We ran r2SCAN on PdSb₂ in Pnnm, orthorhombic and found that its longest distance from Sb to its first shell of neighbours is 2.871 Å. When InAl₃Sb₂As₂ in Cm, monoclinic ((010) biaxial strain, ε = +0.8%) is calculated with r2SCAN, the longest distance from Sb to its first shell of neighbours is 2.759 Å and the strain normal to the (010) plane is -0.472 %. When BaSbAs in Amm2, orthorhombic (pressurized to 3 GPa) is calculated with r2SCAN, the longest distance from Sb to its first shell of neighbours is 3.603 Å and the change in volume is -6.482 %. When Ga₃AlN₃Sb in Cm, monoclinic ((001) biaxial strain, ε = +2.4%) is calculated with r2SCAN, the longest distance from Sb to its first shell of neighbours is 2.513 Å and the strain normal to the (001) plane is -3.146 %.